Crystal & Symmetry & Case & Theory & Result \\
\hline
ZrBr3 & P63/mcm & neutral B interstitial, 24-atom cell & r²SCAN & near-Fermi-level density of states (DOS, window half-width ≈ 0.4 eV) 0.192 states/eV per atom \\
1T-titanium diselenide & - & S_Se defect, site fraction 1/18 & DFT-LDA & near-Fermi-level density of states (DOS, window half-width ≈ 0.4 eV) 0.361 states/eV per atom \\
Mo3VS6Te2 & No. 156 & Br_S defect (site 6 of 6), site fraction 1/18 & PBE+D3(BJ) & near-Fermi-level density of states (DOS, window half-width ≈ 0.4 eV) 0.377 states/eV per atom; spin polarization around the Fermi energy -9.01 %; net μ_spin per cell 2.283 μ_B; maximum spin magnetic moment on a single atom 0.640 μ_B \\
TiNbCN & No. 160 & - & r2SCAN+rVV10 & near-Fermi-level density of states (DOS, window half-width ≈ 0.4 eV) 0.329 states/eV per atom \\